First-principles data

| Compound | Symmetry | Theory | net magnetic moment μ [μ_B/atom] |
|---|---|---|---|
| magnesium nickel arsenide (Mg3Ni7As4) | C2/m, no. 12 | DFT-r2SCAN | 0.00 |